the reaction MoO2Cl2* → MoOCl2* + O* on Si-terminated tetragonal MoSi2(112) precovered with 8.1 Cl per nm² (1.24 nm² cell) was studied in harmonic transition-state theory on optB88-vdW//rev-vdW-DF2 (remark: the same calculation in rev-vdW-DF2 missed its lab check on clean surfaces' barriers; the surface itself rearranges; the layer rearranges into a higher form than its reference, and a lower one may exist; it may split as it lands; the layer has a lower arrangement that the search missed; may include a further rebuilding of the surface; may be too fast, as any rise to the separated fragments isn't counted), where its log10 k<sub>f</sub>(200 °C) in s⁻¹ equals 9.1, its log10 k<sub>f</sub>(300 °C) in s⁻¹ equals 9.8 and its log10 k<sub>f</sub>(400 °C) in s⁻¹ equals 10.3.
A tantalum-for-gallium substitution in rhombohedral ZnInGaO<sub>4</sub> in R3m, #160 was studied in DFT-r2SCAN, where its nearest-neighbor Ta-O distance (charge state +2) equals 1.90 Å and its Ta off-site displacement, q = +2 equals 0.00 Å.
Within ωB97M-V/C-PCM//B3LYP-D4, Si–O bond cleavage in the silicon oxynitride cluster model Si(NH<sub>2</sub>)(OH)<sub>2</sub>-OSiH<sub>3</sub> by HF in aqueous solution (3 additional explicit water molecules, 1 M etchant, associative mechanism) (remark: this method missed its lab check; probably overstates the barrier, as another protonated group would leave first) is found to have a largest free energy barrier at 25 °C measured from the reactants or any preceding minimum of 79.5 kJ/mol and a per-bond log10 TST rate (rate in s⁻¹) for 1 M etchant at T = 25 °C of -1.1.
The reaction N-H* + SiH2I2 → N-SiH2I* + HI (first ligand exchange) on β-Si<sub>3</sub>N<sub>4</sub>(0001) surface with 6.0 NH<sub>2</sub>/nm² and 6.0 NH/nm² (1.50 nm² supercell) was studied in transition-state theory on RPBE//r2SCAN+rVV10 (remark: r2SCAN+rVV10 missed its lab check on barriers; the products lie above the transition state), where its log10 of the reaction rate per free site in s⁻¹ from the gas at 1 Torr and 100 °C equals -9.6, its log10 of the reaction rate per free site in s⁻¹ from the gas at 1 Torr and 200 °C equals -7.7, its log10 of the reaction rate per free site in s⁻¹ from the gas at 1 Torr and 300 °C equals -6.5 and its log10 of the reaction rate per free site in s⁻¹ from the gas at 1 Torr and 400 °C equals -5.6.
a WSe<sub>2</sub> bilayer in the fully eclipsed AA configuration (AbA AbA) (with +1% biaxial strain applied, stacking notation starts at the bottom, capitals mark anions) was studied in optB86b-vdW (remark: not checked against measurements; sensitive to the choice of valence shells), where its energy measured from that of the AbA BcB registry equals 74.15 meV per unit cell and its spacing of the atomic planes bounding the van der Waals gap equals 3.801 Å.
Within ωB97M-V/SMD//B3LYP-D4, the second transition state in the aqueous cleavage of the Si-Si bond of SiH(OH)-Si on an edge of a ten-atom cage cut from silicon and capped with H, as on a (100) face (a cluster model of silicon) by OH⁻ (3 further explicit waters, etchant at 1 mol/L, associative path; at this point: Si-Si breaks) is found to have a Wiberg bond index of the Si–Si bond to the leaving group of 0.75, an intrinsic atomic orbital partial charge on the central silicon atom of 0.94 e and a leaving-silicon IAO charge of -0.13 e.
Within PBEsol ΔSCF on r2SCAN+rVV10 geometries, a surface F atom (bonded to Si, and to Hf of the adsorbate; level with the adsorbate-free surface's top heavy atom) beside intact adsorbed HfCl4 on Si(100)-(2×1):F with F–Si–Si–F dimers (0.85 nm⁻² coverage) (remark: its lab check passed, but had no case like this; at best metastable, as a reacted form is lower) is found to have a F 1s core-level binding energy (CLBE, from the surface's pre-adsorption vacuum level, aligned to one measured peak) of 692.18 eV.
Within r2SCAN+rVV10, the etch step (*Si)SiF3 + HF(g) → *SiH + SiF4(g) (HF breaking the last Si-Si back bond; once the site has reacted with 2 HF) on Si0.5Ge0.5(100)-(2×1), with one H on each dimer atom (at the Si that starts bonded to F at 1.58, F at 1.59, F at 1.59 and Si at 2.33 Å, whose 2.33 Å bond breaks, 1.22 nm² cell) (remark: this method missed its lab check on barriers; one random arrangement of the alloy) is found to have a barrier height ΔE‡ above the adsorbed pre-reaction complex of 1.42 eV and a barrier height relative to the separated reactants of 1.14 eV.
BEt3 adsorbed on hydroxylated α-Al2O3(0001), with 15.3 bridging OH per nm² (not dissociated, surface concentration 0.73E14 cm-2) was studied in rev-vdW-DF2//r2SCAN+rVV10 (remark: not checked against measurements), where its electronic adsorption energy ΔE<sub>ads</sub>, exothermic negative equals -0.65 eV.
Within ωB97M-V//ωB97X-D3(BJ), gas-phase cleavage of the parent ion GaF<sub>2</sub>(OH)⁺ into the fragment ion GaF(OH)⁺ and atomic F (remark: not checked against measurements) is found to have a reaction energy for dissociation at 0 K of 1.80 eV.
Within DFT (LDA), tetragonal P42/nmc Hf<sub>0.5</sub>Zr<sub>0.5</sub>O<sub>2</sub> with Ce substituting 6.25% of the cations (in-plane cell vectors of the polar phase's (001) plane scaled by -3% biaxial strain, own orientation of lowest energy, one special quasi-random Hf<sub>15</sub>Zr<sub>15</sub>Ce<sub>2</sub>O<sub>64</sub> cell) (remark: not checked against measurements) is found to have a mean electronic dielectric constant of 5.58.
Within CCSD(T)//ωB97X-D3(BJ), the gas-phase dissociative ionization e⁻ + BH3(py) → BH2(py)⁺ + H + 2 e⁻ (py: pyridine) (remark: not checked against measurements) is found to have a minimum energy thermochemically required for the reaction at 0 K of 9.04 eV.
the reaction Al(CH3CH(CH2)CH3)F* → AlF* + CH3CH(CH2)CH3* on Al/Ir-terminated IrAl(110) was studied in harmonic transition-state theory on r2SCAN+rVV10//rev-vdW-DF2 (remark: the same calculation in rev-vdW-DF2 missed its lab check on barriers), where its log10 k<sub>f</sub>(200 °C) in s⁻¹ equals 7.1, its log10 k<sub>f</sub>(300 °C) in s⁻¹ equals 8.0, its log10 k<sub>f</sub>(400 °C) in s⁻¹ equals 8.6 and its 300 °C reverse rate constant per site at unit coverages, log10(k/s⁻¹) equals 6.5.
Within DFT-HSE06, an O atom (bonded to 1 Si at 1.64 Å and 1 As at 1.83 Å with an angle of 147°; bonded to the added As; at the Si/SiO2 interface at the channel's upper face) at a Si dangling bond (backed by two Si and one O) with As in place of the Si (charge 0; 0.5 Å into the Si from the Si/SiO2 interface at the channel's upper face) in a stack of HfO<sub>2</sub>/SiO<sub>2</sub> (IL)/Si(001) (remark: one small model of the interface) is found to have an IAO atomic charge of oxygen in the electronic ground state of -0.86 e.
the (100) boundary between ferroelectric domains with polarizations 180° apart in tetragonal BaTiO<sub>3</sub> (ε<sub>11</sub> = ε<sub>22</sub> = -2%, P ∥ x<sub>3</sub>) was studied in r2SCAN+rVV10 (remark: this method missed its lab check), where its δ<sub>DW</sub> (2ξ of tanh profile) equals 2.2 Å.
Within ωB97M-V//ωB97X-D3(BJ), gaseous Fe(acac)⁻ (anion of: (acetylacetonato)iron) is found to have a lowest-energy spin multiplicity of 5.
Mg-Zr co-doped wurtzite GaN with 4.17% Mg and 4.17% Zr on the cation sites (cell and ions relaxed to zero stress, single Ga<sub>44</sub>Mg<sub>2</sub>Zr<sub>2</sub>N<sub>48</sub> SQS cell) was studied in r2SCAN+rVV10 (remark: not checked against measurements), where its static dielectric constant perpendicular to c at fixed strain equals 9.81 and its static dielectric constant along c at fixed strain equals 11.12.
Within DFT-r2SCAN, a Zn atom (bonded to 4 O; 3.90 Å from the defect) at an O vacancy holding one H (charge +1; as H on metal; the missing O was bonded to 1 In, 2 Ga and 1 Zn; nearest metals Ga at 1.8 Å, Ga at 2.1 Å, In at 2.2 Å, Zn at 2.4 Å and Zn at 3.6 Å) in amorphous In-Ga-Zn-O (In:Ga:Zn = 1:2:1) (remark: such values missed their lab check; a learned potential made the glass) is found to have a C_Q (e²qQ/h) of ⁶⁷Zn of -22.1 MHz and a η (EFG) of 0.82.
Within r2SCAN+rVV10, polar orthorhombic (Pca21) Hf0.5Zr0.5O2 with Al on 12.5% of the cation sites and compensating vacancies on 3.12% of the O sites (stress-free, one quasi-random Hf14Zr14Al4O62 cell) (remark: the polar phase is strongly distorted; a more distorted form of the stress-free polar phase is lower) is found to have a mean Born dynamical charge of Al of 3.32 e, a mean Born dynamical charge of Hf of 5.15 e, a mean Born dynamical charge of Zr of 5.24 e and a mean Born dynamical charge of O of -2.56 e.
An O atom (bonded to 3 Ga; 2.73 Å from the defect) at an O vacancy (charge 0; the missing O was bonded to 3 Ga; nearest metals Ga at 1.6 Å, Ga at 1.6 Å, Ga at 2.3 Å, Ga at 3.3 Å and Ga at 3.7 Å) in amorphous Ga-Zn-O with Ga:Zn = 5:1 was studied in DFT-r2SCAN (remark: not checked against measurements; a learned potential made the glass; with the core hole its sign may differ), where its initial-state O 1s core-level binding energy shift relative to the O average in the defect-free film equals -0.17 eV and its initial-state O 1s core-level binding energy shift relative to the same atom in the defect-free structure equals -0.07 eV.
A C atom (bonded to 3 H and C; one of 2 alike) of intact adsorbed AlMe2(OiPr) on clean Ru(0001) surface (0.99 nm⁻² coverage) was studied in r2SCAN+rVV10 (remark: at best metastable, as a reacted form is lower), where its d_C-H equals 1.09 Å, its d(C–C) equals 1.51 Å and its height z (z = 0 at the top heavy atom of the adsorbate-free surface) equals 3.6 Å.
CH<sub>3</sub>CH<sub>2</sub>CH<sub>2</sub>CH(ads) → CH<sub>3</sub>CH<sub>2</sub>CH<sub>2</sub>C(ads) + H(ads) on Al-terminated γ-TiAl(110) was studied in harmonic transition-state theory on r2SCAN+rVV10//rev-vdW-DF2 (remark: the same calculation in rev-vdW-DF2 missed its lab check on barriers; the slab's lower magnetic state isn't used), where its log10 k<sub>f</sub>(200 °C) in s⁻¹ equals 9.9, its log10 k<sub>f</sub>(300 °C) in s⁻¹ equals 10.5, its log10 k<sub>f</sub>(400 °C) in s⁻¹ equals 11.0 and its 300 °C reverse rate constant per site at unit coverages, log10(k/s⁻¹) equals 5.5.
Within r2SCAN-D4//ωB97X-D3(BJ), the process SbH<sub>2</sub>(NH<sub>2</sub>)(g) + e⁻ → SbH(NH<sub>2</sub>)(g) + H⁺(g) + 2e⁻ (remark: not checked against measurements) is found to have a minimum energy thermochemically required for the reaction at 0 K of 16.20 eV.
Within rev-vdW-DF2//r2SCAN+rVV10, the reaction [C5H13O2Si]* + Hf(OtBu)4 → OtBu* + [C5H13O2Si]Hf(OtBu)3* (Hf(OtBu)4 = tetrakis(tert-butoxo)hafnium) at a full inhibitor layer of trimethoxy(propyl)silane (bound by Si(nPr)(OMe)3 → SiC5H13O2* + CH2O* + ½ H2; 2.0 per nm²) on bare W(110) (1.48 nm² cell) (remark: not checked against measurements; from a constrained structure, not a true saddle) is found to have a TS energy relative to separated reactants of 4.66 eV and a barrier height measured from the adsorbed state of 5.56 eV.
The reaction [C4H9S]* + Mo(cht)(CO)3 → [C4H9S]Mo(cht)(CO)2* + CO (Mo(cht)(CO)3 = tricarbonyl(cycloheptatriene)molybdenum) at a full inhibitor layer of butanethiol (bound by BuSH → C4H9S* + ½ H2; 5.6 per nm²) on TiN(100) (clean surface) (1.78 nm² supercell, gas pressure 10 Pa) was studied in transition-state theory on optB88-vdW//r2SCAN+rVV10 (remark: not checked against measurements; from a constrained structure, not a true saddle; its electronic state is in doubt; the reference layer relaxed to a lower form; with estimated vibrations), where its Arrhenius E<sub>a</sub> of the reaction from the adsorbed state at 250 °C equals 5.37 eV and its log10 of the first-order rate constant for reaction of the adsorbed species, in s⁻¹, at 250 °C equals -40.9.
the gas-phase reaction CH3Cl → CH3 + Cl was studied in a collision-limit estimate on PBE0-D3(BJ) (remark: not checked against measurements), where its common logarithm of an upper bound on the high-pressure-limit rate constant in s⁻¹ at 200 °C equals -21.8, its common logarithm of an upper bound on the high-pressure-limit rate constant in s⁻¹ at 300 °C equals -15.0 and its common logarithm of an upper bound on the high-pressure-limit rate constant in s⁻¹ at 400 °C equals -10.3.
the aqueous cleavage of the Si-O bond of Si(C(CH3)3)(OH)2-OSiH3 (a cluster model of a low-k film or a silane's monolayer) by OH⁻ (3 additional explicit water molecules, 1 M etchant, associative mechanism) was studied in PBE0-D3(BJ)/SMD//B3LYP-D4 (remark: this method missed its lab check), where its free energy of the pre-reaction complex with respect to the isolated reactants at 25 °C equals -12.8 kJ/mol, its G(TS1) − G(separated reactants) for Si–O formation at 25 °C equals 68.8 kJ/mol, its Gibbs free energy change for forming the intermediate adduct from the separated reactants at 25 °C equals 48.0 kJ/mol, its ΔG‡(TS2) with respect to the separated reactants for Si–O bond scission at 25 °C equals 60.4 kJ/mol and its Gibbs energy ΔG of the post-reactive complex relative to the reactants at infinite separation (25 °C) equals -10.5 kJ/mol.
The 16 O atoms (those within 4 Å of the defect) at an O vacancy holding one H (charge -1; as H on metal; the missing O was bonded to 1 Ga and 3 Zn; nearest metals Ga at 1.5 Å, Zn at 1.7 Å, Zn at 1.8 Å, Zn at 2.0 Å and Ga at 3.3 Å) in amorphous Ga-Zn-O with Ga:Zn = 1:1 was studied in DFT-r2SCAN (remark: not checked against measurements; a learned potential made the glass; metals trap two of the electrons, and in HSE06 such forms are almost never as stable as charge +1; without the cell's charged background, about 0.2 eV higher per unit of positive charge), where its mean initial-state O 1s core-level shift (CLS) in binding energy vs. the same atoms without the defect equals -0.01 eV.
Within HSE06 ΔSCF on r2SCAN geometries, a zinc-for-gallium substitution in CuAu-I ordered InGaAs<sub>2</sub> in P-4m2, #115 (In and Ga in alternate (001) planes (the real alloy is mostly random), charge -1, atom: As with 1 Ga at 2.44 Å, 1 Zn at 2.47 Å and 2 In at 2.60 Å, 2.5 Å from the defect) (remark: such values missed their lab check; one k-point can split like atoms by about 0.3 eV) is found to have an As 3d binding energy shift with respect to the pristine bulk of -0.48 eV.
Within r2SCAN-D4//ωB97X-D3(BJ), the fragmentation of gaseous Sb(CF<sub>3</sub>) into Sb⁻ and CF<sub>3</sub> upon electron attachment (remark: not checked against measurements) is found to have a minimum energy thermochemically required for the reaction at 0 K of 0.88 eV.
gaseous InCl2(OH) (name: dichloro(hydroxo)indium) was studied in ωB97M-V//ωB97X-D3(BJ), where its In 5s contribution to the orbital occupied by the extra electron at the optimized anion geometry equals 40 %, its Cl 3p contribution to the orbital occupied by the extra electron at the optimized anion geometry equals 21 %, its In 5p contribution to the orbital occupied by the extra electron at the optimized anion geometry equals 21 %, its O 2p contribution to the orbital occupied by the extra electron at the optimized anion geometry equals 9 %, its fraction of the relaxed anion's excess-electron orbital outside the occupied free-atom shells equals 7 % and its root-mean-square (RMS) radius of the orbital occupied by the extra electron in the geometry-optimized anion equals 2.1 Å.
Within ωB97M-V/SMD//B3LYP-D4, Si-H bond cleavage in Si(SiH<sub>3</sub>)(SnH<sub>3</sub>)(OH)-H (SiGeSn cluster model) by aqueous OH⁻ (3 additional explicit water molecules, 1 M etchant, associative mechanism) (remark: this method missed its lab check) is found to have an electronic energy ΔE of the prereaction complex referenced to the free reactants of -81.6 kJ/mol, an electronic energy of transition state 1 (silicon–oxygen bond formation) referenced to the infinitely separated reactants of -42.9 kJ/mol, an electronic energy of formation of the first intermediate (adduct) from the isolated reactants of -65.5 kJ/mol, an electronic energy of TS2 (Si-H bond cleavage) relative to the separated reactants of -23.9 kJ/mol, an E<sub>el</sub>(INT2, bond cleaved, new group on the center) − E<sub>el</sub>(separated reactants) of -34.2 kJ/mol and a ΔE<sub>el</sub> of the H-transfer transition state TS3 vs. separated reactants of -34.1 kJ/mol.